hydrogen interstitial close to the amorphous ZrO2/amorphous Al2O3 interface, depth of 0.3 Å in amorphous Al2O3 from interface 2, 1 O neighbor(s) in charge state +1, 2 Zr neighbor(s) in charge state -1 | HISS (remark: one site in one model; a metastable level in HSE06; the H stays a proton, with its electrons on the stack's own atoms; its depth differs with its charge; the same calculation in HSE06 missed its lab check) | (+1/0) charge transition level above the VBM of amorphous ZrO2 5.42 eV